1. strontium zirconium oxide Sr2Zr3O8 (C2/m): r2SCAN formation energy -3.57 eV/atom